{"compound": "orthorhombic Ba2CuF6", "space_group": "Cmce, orthorhombic", "method": "r²SCAN", "elastic compliance constant s11 at T = 0 K [1/TPa]": 19.3, "elastic compliance constant s22 at T = 0 K [1/TPa]": 18.7, "elastic compliance constant s33 at T = 0 K [1/TPa]": 21.3, "elastic compliance constant s12 at T = 0 K [1/TPa]": -7.12, "elastic compliance constant s13 at T = 0 K [1/TPa]": -7.07, "elastic compliance constant s23 at T = 0 K [1/TPa]": -6.79}
{"compound": "rhombohedral CaAl2O(BO3)2", "space_group": "R-3c, rhombohedral", "method": "r²SCAN", "elastic compliance sum S11 + S12 at 0 K [1/TPa]": 4.46, "elastic compliance constant s13 at T = 0 K [1/TPa]": -1.82, "elastic compliance constant s33 at T = 0 K [1/TPa]": 7.76}
{"compound": "hexagonal TiGe2", "space_group": "P6_222, hexagonal", "method": "r²SCAN", "elastic compliance sum S11 + S12 at 0 K [1/TPa]": 3.49, "elastic compliance constant s13 at T = 0 K [1/TPa]": -0.49, "elastic compliance constant s33 at T = 0 K [1/TPa]": 3.23}
{"compound": "rhombohedral Ga2(SeO4)3", "space_group": "R-3, rhombohedral", "method": "r²SCAN", "elastic compliance sum S11 + S12 at 0 K [1/TPa]": 10.7, "elastic compliance constant s13 at T = 0 K [1/TPa]": -4.87, "elastic compliance constant s33 at T = 0 K [1/TPa]": 15.6}